First-principles data

PBEsol on HSE06 geometries gives a Pt dopant on a Si site (PtSi) in 4H-silicon carbide (4H polytype, charge -1, spin 3/2, on the hexagonal site of Si, about C3v symmetry, nucleus: C with 3 Si at 1.84 Å and 1 Pt at 2.09 Å, 2.09 Å from the atom with the most spin) an isotropic ¹³C hyperfine coupling a of 9.91 MHz, an axial ¹³C hyperfine coupling b (A∥ = a + 2b) of 5.55 MHz and a net spin on the atom (in its Voronoi cell) of 0.245 electrons.

DFT-HSE06 predicts that a complex of Mg at a substitutional site and a H interstitial defect (Mg_C–H_i) in diamond (carbon) (charge +1, spin 1, about C3v symmetry, nucleus: C with 4 C at 1.50 to 1.55 Å, 2.34 Å from the atom with the most spin, mean of 3 alike) has an isotropic ¹³C hyperfine coupling a of 7.84 MHz, an axial ¹³C hyperfine coupling b (A∥ = a + 2b) of 1.85 MHz, a net spin on the atom (in its Voronoi cell) of 0.025 electrons, a net s spin on the atom (in its PAW sphere) of 0.003 electrons and a net p spin on the atom (in its PAW sphere) of 0.017 electrons.